DFT results

- S1 Se1 Sn1 Sr1 in Cm: PET-OMAD-S (machine-learned potential) (remark: doubtful: the cell and its end members may not have kept one structure) energy relative to the composition-weighted average of SrSnS2 and SrSnSe2 in their Cm forms 6.460 meV atom⁻¹
- Au4 Cu1 Ga2 Sr1 in R-3m, (10-10) surface, 6.3 Å thin film: PET-OMat-S (machine-learned potential) surface formation energy 0.73 J/m2
- Co2 Sn3 in P6_3/mmc, (0001) surface, 18.9 Å thin film: DFT (PBEsol) average DOS within approximately ±0.2 eV of the Fermi level 0.704 states/eV per atom
- Cr1 In1 O6 Sr3 in R-3c: DD-RSH-CAM (remark: not the ground state) calculated maximum gap around the Fermi energy 5.402 eV, calculated E_LUMO − E_HOMO 5.402 eV, largest atomic spin magnetic moment 2.677 μB
- Li1 Mg3 Rh4 Zn4 in Cm: DFT (PBEsol) ΔEf -0.34 eV/atom
- N1 O5 V2 W1 in Cmm2, dopants on nearby sites: DFT (PBEsol) average DOS within approximately ±0.4 eV of the Fermi level 0.523 states/eV per atom, spin polarization near the Fermi level 58.62 %, net spin magnetic moment per cell 5.873 μB, largest atomic spin magnetic moment 1.223 μB, pairwise interaction energy ΔE_int (positive = repulsive) 0.103 eV
- Al2 In1 Sc5 in I4/mcm, substitutional lutetium impurity at the scandium site (LuSc) (6-fold site), 1 of 20 replaced: DFT (PBEsol) substitutional energy 0.21 eV
- C1 La1 O1 in C2/m, (010) surface, 5.9 Å thin film: DFT-LDA ionization energy 4.50 eV